Simulation summary

[DFT-r2SCAN] orthorhombic Cu2ZnSiSe4 (Pmn21), substitutional Ge impurity at the Cu site, 1 in 8 (remark: doubtful: the cells may differ in a second way, such as a distortion that only some of them made, so their differences needn't come from the stated change): ⟨dNN⟩ (dopant site, 4-fold coordination) = 2.661 angstrom
[DFT-PBEsol] tetragonal Yb2FeS4 (I41/amd), substitutional Ag impurity at the Fe site, 1 in 4 (remark: doubtful): ⟨dNN⟩ (dopant site, 4-fold coordination) = 2.464 angstrom
[DFT-r2SCAN] Al6C3N2 (R-3m), F substituting for N, 1 in 8 (remark: doubtful: the result may have an error that comes from the set-up or the analysis): ⟨dNN⟩ (dopant site, 4-fold coordination) = 2.108 angstrom
[DFT-r2SCAN] tetragonal AgInS2, substitutional Au impurity at the In site, 1 in 8 (remark: doubtful): ⟨dNN⟩ (dopant site, 4-fold coordination) = 2.445 angstrom
[DFT-r2SCAN] orthorhombic Sc2SSe2 (Immm), substitutional As impurity at the Se site, 4.17% As (remark: doubtful: the k-mesh, or the interpolation on it, may be too coarse): ⟨dNN⟩ (dopant site, 4-fold coordination) = 2.682 angstrom
[DFT-r2SCAN] rhombohedral Hg2Zn5S6Te (R3m), substitutional F impurity at the S site (site 2 of 6), 1 in 18 (remark: doubtful: the result may have an error that comes from the set-up or the analysis): ⟨dNN⟩ (dopant site, 4-fold coordination) = 2.756 angstrom
[DFT-HSE06] orthorhombic ZnSiO3 (Ibam), substitutional Bi impurity at the Si site, 1 in 8: ⟨dNN⟩ (dopant site, 4-fold coordination) = 2.065 angstrom, ΔV_atom/V_atom = 1.294 %
[DFT-r2SCAN] M-YTaO4 (C2/c), substitutional Cu impurity at the Ta site, 25% Cu (remark: doubtful: the cells may differ in a second way, such as a distortion that only some of them made, so their differences needn't come from the stated change): ⟨dNN⟩ (dopant site, 4-fold coordination) = 1.864 angstrom
[DFT-r2SCAN] tetragonal BaGaAl (P4/nmm), substitutional In impurity at the Ga site, 1 in 8: ⟨dNN⟩ (dopant site, 4-fold coordination) = 2.876 angstrom, ΔV_atom/V_atom = 1.585 %
[DFT-r2SCAN] chalcopyrite AgAlSe2, substitutional Bi impurity at the Ag site, 1 in 8 (remark: doubtful: the cells may differ in a second way, such as a distortion that only some of them made, so their differences needn't come from the stated change): ⟨dNN⟩ (dopant site, 4-fold coordination) = 2.848 angstrom
[DFT-r2SCAN] monoclinic Ba2ZnO3 (C2/c), substitutional Sb impurity at the Zn site, 1 in 4 (remark: doubtful: the cells may be in different spin or electronic states, so their differences needn't come from the stated change): ⟨dNN⟩ (dopant site, 4-fold coordination) = 2.135 angstrom, ΔV_atom/V_atom = 3.599 %
[DFT-r2SCAN] SC16 GaAs (Pa-3), substitutional Zn impurity at the Ga site, 1 in 16 (remark: doubtful: the k-mesh, or the interpolation on it, may be too coarse): ⟨dNN⟩ (dopant site, 4-fold coordination) = 2.478 angstrom
[DFT-r2SCAN] In3N2P (P1), Si substituting for N (site 2 of 4), 1 in 16 (remark: doubtful: the cells may differ in a second way, such as a distortion that only some of them made, so their differences needn't come from the stated change): ⟨dNN⟩ (dopant site, 4-fold coordination) = 2.541 angstrom
[DFT-r2SCAN] TlSe-type InGaTe2, substitutional Ni impurity at the Ga site, 1 in 8 (remark: doubtful: a reported test of magnetic order or of stability may not show what is said of it): ⟨dNN⟩ (dopant site, 4-fold coordination) = 2.574 angstrom
[DFT-HSE06] beta-cristobalite SiO2 (I-42d), Te substituting for Si, 1 in 8: ⟨dNN⟩ (dopant site, 4-fold coordination) = 1.946 angstrom, ΔV_atom/V_atom = 1.580 %
[DFT-r2SCAN] Ag2BiAlS4 (Pmn21), Pt substituting for Ag, 1 in 8 (remark: doubtful: the cells may differ in a second way, such as a distortion that only some of them made, so their differences needn't come from the stated change): ⟨dNN⟩ (dopant site, 4-fold coordination) = 2.491 angstrom